First-principles data

Crystal  Space group  Functional  Volume [Å³/atom]
Hf3NiPd2Al3  No. 189  r2SCAN  16.7
LuMn2  No. 63  r2SCAN  18.3